First-principles data

At the HSE06 level, the (041) surface of BaVN2 in Cmce (ending in Ba over half a plane of N and 2 N, from the bulk band edges) shows a conduction band minimum below the vacuum level of 0.83 eV.

According to r2SCAN, orthorhombic Fe1 N2 in Pnnm, #58 has a formation energy from the elements of 0.16 eV per atom.

According to r2SCAN with HSE06 band edges, $\mathrm{Ca_{Ba}}$ in orthorhombic Ba1 Ca1 O2 in Pnma, #62 has a free-to-bound emission linewidth at 300 K (electron capture in charge state +1) of 0.60 eV.

At the r2SCAN with HSE06 band edges level, Sr vacancy in Sr6Y2Al4O15 in C2 (site 4c at 0.16 0.56 0.97) (remark: further charges may be stable) shows a double acceptor level (2-/-) above E$_{v}$ of 1.67 eV and a double acceptor level (2-/-) below E$_{c}$ of 4.06 eV.

According to r2SCAN, dilute-limit Hf incorporation in L12 ScAl$_{3}$ (remark: it replaces Sc; with a chemical potential of -1.92 eV for the replaced atom) has a heat of solution with respect to the pure elemental solute of -1.76 eV.

According to r2SCAN, Ga3AlP4 in I-42m has a formation energy from the elements of -0.58 eV per atom.

According to r2SCAN with HSE06 band edges, $\mathrm{Li_{i}}$ in cubic C3 O9 Y2 in I2$_{1}$3, #199 (in the growth that favours it most) (remark: further charges may be stable) has a formation energy with the Fermi level at midgap of 0.78 eV.

According to r2SCAN+rVV10, orthorhombic Cl1 In1 O3 Se1 in Pbca, #61 has a layer strain upon isolation from the bulk of 0.0 %, a center-to-center distance between adjacent layers in the bulk of 8.04 Å and a shortest interlayer contact of 3.37 Å.

At the HSE06 level, Sr on K's site in K8At5Br3 in R-3m (site 6c at 0 0 0.26) shows a donor level (0/+) above E$_{v}$ of 3.85 eV and a donor level (0/+) below E$_{c}$ of 0.16 eV.

In experiments on HgTe (F-43m), the work function is 5.9 eV. At the r2SCAN+rVV10 level, the (111) surface of HgTe in F-43m (ending in Hg over Te) shows a work function Φ of 3.20 eV.

According to r2SCAN with HSE06 band edges, $\mathrm{Ti_{Ta}}$ in orthorhombic Mg1 O6 Ta2 in Pbcn, #60 has a triple donor level (2+/3+) above E$_{v}$ of 0.15 eV, a triple donor level (2+/3+) below E$_{c}$ of 5.61 eV, an acceptor level (-/0) above E$_{v}$ of 1.18 eV, an acceptor level (-/0) below E$_{c}$ of 4.58 eV, a double acceptor level (2-/-) above E$_{v}$ of 5.35 eV and a double acceptor level (2-/-) below E$_{c}$ of 0.41 eV.

According to r2SCAN, the (11$\bar{2}$0) face of rhombohedral Al4 B6 O15 in R3, #146 (top layer O, then Al, from the bulk band edges) has an ionization potential (IP) of 8.22 eV.

According to r2SCAN, the (11$\bar{2}$0) face of hexagonal Na2 O2 in P$\bar{6}$2m, #189 (top layer Na, then 2 Na and 6 O, from the bulk band edges) has a conduction band minimum below the vacuum level of -0.39 eV.

According to r2SCAN, the (001) face of baryte (BaSO$_{4}$) (top layer O, then O and Ba, from the bulk band edges) has a conduction band minimum below the vacuum level of 0.23 eV.

According to HSE06, $\mathrm{Pb_{Bi}}$ in rhombohedral Bi6 O12 Se1 in R$\bar{3}$, #148 has a transition level (-/+) above E$_{v}$ of 1.05 eV and a transition level (-/+) below E$_{c}$ of 1.98 eV.

At the r2SCAN level, the (111) face of tetragonal Be1 P2 in P4$_{1}$2$_{1}$2, #92 (top layer half a plane of Be, then BeP, from the bulk band edges) shows an ionization potential (IP) of 5.72 eV.

Measurements on Nb2 O5 (phase not stated) find an electron affinity of 4.33 eV. According to HSE06, the (001) face of triclinic Nb2 O5 in P1, #1 (top layer 3 O, then O, 3 O and 4 Nb, from the bulk band edges) has a conduction band minimum below the vacuum level of 4.06 eV.

According to r2SCAN, the (100) face of cubic Au1 Ca4 Mg1 in F$\bar{4}$3m, #216 (top layer 2 Mg, then Ca) has a work function Φ of 3.04 eV.

According to r2SCAN, the (010) face of orthorhombic Cl1 Er1 O3 Se1 in Pnma, #62 (top layer O, then ErSeOCl, from the bulk band edges) (remark: 4f levels left out) has an ionization potential (IP) of 7.82 eV.

At the r2SCAN with HSE06 band edges level, $\mathrm{Sn_{In}}$ in rhombohedral Al1 In3 O6 in R$\bar{3}$, #148 (in the growth that favours it most) (remark: further charges may be stable) shows a charge-state +1 formation energy (E$_{F}$ at the VB maximum) of -2.88 eV and a charge-state 0 formation energy (E$_{F}$ at the VB maximum) of 0.42 eV.

According to r2SCAN with HSE06 band edges, N on O's site in Ag2Ta4O11 in R-3c (site 36f at 0.03 0.28 0.53, in equilibrium with the phases into which the crystal would decompose) has a formation energy with the Fermi level at midgap of 4.18 eV.

According to r2SCAN, the (11$\bar{1}$) face of monoclinic S8 V5 in C2/m, #12 (top layer S, then S and V) has a surface energy γ of 0.45 J m⁻².

At the r2SCAN+rVV10 level, the (01$\bar{1}$) face of triclinic C$_{14}$H$_{14}$CuN$_{4}$O$_{8}$ in P$\bar{1}$, #2 (top layer H, then H (out of CH), C (out of CH), O, H (out of CH), CN, C (out of CH) and CH) shows a local magnetic moment of the topmost Cu atoms of 0.66 Bohr magnetons.

At the HSE06 level, the (001) surface of Ba2SiP2 in P21/c (ending in Si over Ba, from the bulk band edges) shows a conduction band minimum below the vacuum level of 2.24 eV.

According to r2SCAN, the (010) face of monoclinic Mg3 O4 Zn1 in Cm, #8 (top layer Mg3 O4 Zn1, then Mg3 O4 Zn1) has a Mg surface-atom displacement along the outward normal, referenced to the slab center of -0.12 Å, a Zn surface-atom displacement along the outward normal, referenced to the slab center of -0.28 Å and an O surface-atom displacement along the outward normal, referenced to the slab center of -0.02 Å.

At the r2SCAN level, $\mathrm{V_{O}}$[0] in trigonal Mg1 O8 Si2 Sr3 in P$\bar{3}$m1, #164 (site 2d at 1/3 2/3 0.01, O-rich) (remark: Another defect let the crystal relax to a form that is 5 meV per atom lower, so the crystal is unstable at 0 K, and these numbers are for the undistorted form) shows an E$_{form}$ of 5.79 eV.

According to r2SCAN+rVV10 with HSE06 band edges, interstitial In in Sr3In2P4 in Pnnm has a donor level (0/+) above E$_{v}$ of 1.32 eV and a donor level (0/+) below E$_{c}$ of 0.01 eV.

According to HSE06, $\mathrm{C_{B}}$–$\mathrm{C_{B}}$ in cubic BN has a binding energy E$_{b}$ (energy released on pairing) for Fermi level at the valence band maximum of -0.81 eV, a binding energy E$_{b}$ (energy released on pairing) for Fermi level in the middle of the gap of -0.81 eV and a binding energy E$_{b}$ (energy released on pairing) for neutral pair from neutral constituents of 1.79 eV.

At the HSE06 level, the (001) face of triclinic C$_{14}$H$_{14}$CoN$_{2}$O$_{8}$ in P$\bar{1}$, #2 (top layer half a plane of O, then H and Co, from the bulk band edges) shows an ionization potential (IP) of 6.07 eV.

According to HSE06, the (10$\bar{1}$0) face of hexagonal La5 O13 Si3 in P6$_{3}$/m, #176 (top layer half a plane of O, then La, from the bulk band edges) has a conduction band minimum below the vacuum level of 1.58 eV.

At the r2SCAN+rVV10 level, the (110) face of monoclinic Ag1 As1 Ba1 S3 in C2/m, #12 (top layer BaAgS, then S) shows a S surface-atom displacement along the outward normal, referenced to the slab center of -0.01 Å, a Ba surface-atom displacement along the outward normal, referenced to the slab center of -0.33 Å and an Ag surface-atom displacement along the outward normal, referenced to the slab center of -0.32 Å.

At the HSE06 level, a random mixed crystal of CdMgTe (Cd content 48.6%) in F$\bar{4}$3m, #216 shows a theoretical band gap including spin-orbit coupling of 2.14 eV and a theoretical bowing parameter b of the energy gap of 0.29 eV.